Calculated properties

Formula  Symmetry  Case  Theory  Remark  Result
Cd₂Pd  #139  -  rev-vdW-DF2  without LO-TO splitting  highest Γ-point phonon frequency 142 cm-1
Sb₂AlP₃  #187  -  WC  -  E_form 0.17 eV per atom
Li₂CoMn₃O₈  #166  under uniaxial strain of +2% in the [11-20] direction  DFT-PBE  doubtful  average DOS within approximately ±0.4 eV of the Fermi level 0.273 states/eV per atom; near-E_F spin polarization -92.75 %
HfVPtSe₆  #156  -  DFT (LDA)  -  average DOS within approximately ±0.2 eV of the Fermi level 0.350 states/eV per atom; near-E_F spin polarization 60.88 %; maximum local spin moment 1.258 μ_B